Crystal & System & Functional & Remark & Band composition (share of the assigned motion) [%] \\
\hline
adsorbate-free Co(0001) & band of the skeletal bend at C bonded to two C, Co and N (mixed with the Co-C stretch of C bonded to two C, Co and N; the highest in wavenumber of 3 such; one mode per cell) at the reacting site after the step aniline → NHPh* + H* (aniline dissociates at a bond to H), cell area 0.8 nm² & r2SCAN+rVV10 & the product may have lower forms & 48 \\
α-cristobalite SiO2(101) with 4.9 single silanols per nm² & band of the bend of OH bonded to Ru and Si (one mode per cell) at the reacting site before the step O-Ru(C5H5)* + HCOOH → O-Ru(O2CH)* + CpH (earlier: RuCp2 binds at O-H and loses Cp as CpH), 1.6 nm² cell & r2SCAN+rVV10 & - & 70 \\
β-Si3N4(0001) with 6.0 NH2 and 6.0 NH per nm² & band of the rock of NH2 bonded to Mo (one mode per cell) at the reacting site after the step N-MoF5* + NH3 → N-MoF4(NH2)* + HF (earlier: MoF6 binds at N-H and loses F as HF; one surface proton had also moved), 1.5 nm² cell & r2SCAN+rVV10 & the product may have lower forms & 73 \\
otherwise H-covered Si(110) & band of the Si-C stretch of CH3 bonded to Si (mixed with the wag of SiH2 bonded to C and Si; one mode per cell) at the reacting site after the step SiH3CH3(g) → SiH2CH3* + H* (at two bonded surface atoms (bare Si and bare Si)), 1.3 nm² cell & r2SCAN+rVV10 & the product may have lower forms & 73 \\
MgO(111) covered with bridging OH at 13.1 per square nanometre & band of the bend of OH bonded to three Mg (mixed with the bend of OH bonded to Hf and three Mg; the 4th highest in wavenumber of 4 such; 6 modes per cell) at the reacting site after the step O-H* + Hf(NMe2)4 → O-Hf(NMe2)3* + HNMe2, cell area 0.9 nm² & r2SCAN+rVV10 & the product may have lower forms; less sure, as it couples to atoms that were held & 63 \\
bare Ru(0001) & band of the rock of CH3 bonded to N (mixed with the antisymmetric N-C stretch of CH3 bonded to N; the 3rd highest in wavenumber of 4 such; one mode per cell) at the reacting site after the step Hf(NMe2)4 → Hf(NMe2)3* + NMe2*, 1.0 nm² cell & r2SCAN+rVV10 & the product may have lower forms & 47 \\